Computed values

In₂Ga₄As₅Sb (space group Pm), neutral arsenic antisite on the gallium site (site 2 of 4), 24-atom cell; HSE06; calculated gap between filled and empty levels: 0.000 eV
TiFeCuAl (space group F-43m), (110) facet, 12.4 Å film; r2SCAN (remark: doubtful: it includes the strain energy of another functional's geometry); surface energy: 2.06 J/m2
theta-Al2Cu (space group I4/mcm); HSE06; calculated band gap: 0.00 eV; vs expt.: band gap = 0 eV (Al2Cu type, a metal, no gap)
TiIrCuAl (space group F-43m), (110) surface, 4.3 Å film; HISS+SOC (remark: doubtful: it includes the strain energy of another functional's geometry); surface energy: 2.02 J/m2